crystal  space group  case  theory  work function Φ [eV]
(110) Mo3B2 surface  P4/mbm  outermost layer half a layer of B, subsurface Mo  r²SCAN  4.8
(100) Ti4C3N surface  Pm-3m  outermost layer Ti2CN, subsurface Ti2C2  r²SCAN  3.6
(101) YCu2Si2 surface  I4/mmm  outermost layer Y, subsurface Cu  r²SCAN  2.5
(001) RuAl6 surface  Cmcm  outermost layer 2 Al, subsurface Al  r²SCAN  4.6
MgNiIr  Imma  (011) surface, ending in Mg over Ir  r²SCAN  4.2
(101) tetragonal Nb5Ge3 surface  -  outermost layer Nb, subsurface Ge  r²SCAN  4.0
(100) Mn7ZnN2 surface  P4/mmm  outermost layer Mn3Zn, subsurface Mn4N2  r²SCAN  4.4
(010) Mn3Al2B2 surface  Cmmm  outermost layer half a layer of Al, subsurface Mn  r²SCAN  4.0
HfCoSi  Pnma  (001) surface, ending in Hf over Si  r²SCAN  3.4
(101) Ca2FeNi3Ge4 surface  P-4m2  outermost layer FeGe, subsurface NiGe  r²SCAN  4.6
(103) HoZrSb surface  I4/mmm  outermost layer Sb, subsurface Ho  r²SCAN+rVV10  4.0
(0001) Zr6NiAl2 surface  P-62m  outermost layer Zr3Ni, subsurface Zr3Al2  r²SCAN  3.3
(101) PuCu2Si2 surface  I4/mmm  outermost layer Pu, subsurface Cu  r²SCAN  2.1
(001) CaYAgZn surface  P4mm  outermost layer half a layer of Ca, subsurface Ag  r²SCAN  2.2
(103) Ca2Sb surface  I4/mmm  outermost layer half a layer of Ca, subsurface Ca and Sb  r²SCAN+rVV10  2.1
Nb2Cr4Si5  Ibam  (010) surface, ending in CrSi over Nb  r²SCAN  4.5